Computed values

zero-bias junction of FE Hf<sub>0.5</sub>Zr<sub>0.5</sub>O<sub>2</sub>(001) (Pca2_1) with N-terminated TiN(111) on both sides, 8 cation planes thick, ordered alloy, rock-salt TiN strained to fit the film, abrupt single-domain model, polarization counted from cubic fluorite, with 1 O removed for each outermost cation at its top interface, polarized away from the top interface | LDA on r2SCAN+rVV10 geometries (remark: not checked against measurements; an electrode reconstructed in the reference capacitor) | n-type Schottky barrier shift at the top interface with respect to the stoichiometric case -0.40 eV
zero-bias junction of FE Hf<sub>0.5</sub>Zr<sub>0.5</sub>O<sub>2</sub>(001) (Pca2_1) with O-terminated RuO<sub>2</sub>(100) on both sides, 8 cation planes thick, ordered alloy, rutile RuO2 strained to fit the film, abrupt single-domain model, polarization counted from cubic fluorite, with 1/2 N added for each outermost cation at its top interface, polarized away from the top interface | TASK on r2SCAN+rVV10 geometries (remark: not checked against measurements; sensitive to spin; sensitive to spin in the reference capacitor; the reference film became distorted at an interface) | n-type Schottky barrier shift at the top interface with respect to the stoichiometric case -0.36 eV